DFT results

Q: What does optPBE-vdW give for SrCoPdO6 (P-31m) (+2% uniaxial strain along [0001]) (remark: doubtful: a missing or small moment may come from starting with too little spin, or none)?
A: The density of states N(E) averaged over approximately EF ± 0.4 eV is 0.697 states/eV per atom and the electron spin polarization in an energy window around EF is -21.06 %.

Task: estimate the DFT-PBEsol result for NbRu2 (P63/mmc).
Answer: density of states N(E) averaged over approximately EF ± 0.4 eV 1.008 states/eV per atom

Q: What does DFT (r2SCAN) give for CeWO4 (C2/c)?
A: The density of states N(E) averaged over approximately EF ± 0.4 eV is 0.448 states/eV per atom, the electron spin polarization in an energy window around EF is -19.96 % and the largest on-site spin moment is 0.769 Bohr magnetons.

Task: estimate the GAM result for GeIn2S2Te2 (Pmm2) (at 0.5 GPa).
Answer: density of states N(E) averaged over approximately EF ± 0.4 eV 0.290 states/eV per atom

Q: What does DFT-PBEsol give for Ca3Mn2CoRu3Sb6 (F222) (remark: doubtful)?
A: The density of states N(E) averaged over approximately EF ± 0.4 eV is 0.674 states/eV per atom, the electron spin polarization in an energy window around EF is -12.22 % and the largest on-site spin moment is 2.793 Bohr magnetons.

Task: estimate the rVV10 result for NbCo2 (P63/mmc) (+1.6% biaxial strain in the (0001) plane, other dimensions held).
Answer: density of states N(E) averaged over approximately EF ± 0.4 eV 1.513 states/eV per atom, electron spin polarization in an energy window around EF -6.82 % and largest on-site spin moment 0.717 Bohr magnetons

Task: estimate the vdW-DF2 result for BaCaIn2Bi4 (Imma) (on the lattice of BaCaMg2Bi4) (remark: doubtful).
Answer: density of states N(E) averaged over approximately EF ± 0.4 eV 0.606 states/eV per atom

Q: What does hybrid DFT (HSE06) give for TiMoSeTe3 (P-6m2) (on the lattice of NbMoSeTe3)?
A: The density of states N(E) averaged over approximately EF ± 0.4 eV is 0.254 states/eV per atom.